Compound, Space group, System, Theory, Remark, DOS within ~0.4 eV of E_F [states/eV per atom]
HfWC, P3m1, "B substituting for C, 1 in 9", r2SCAN, -, 0.393
LaRh3B, Pm-3m, -, r²SCAN+SOC, doubtful, 0.525
BaCuZnAs2, No. 119, "Ni on the Zn site, x_Ni = 11.1%", PBE, -, 0.416
Si5C, No. 119, "neutral Si vacancy (site 2 of 3), supercell of 54 atoms", r2SCAN, -, 0.075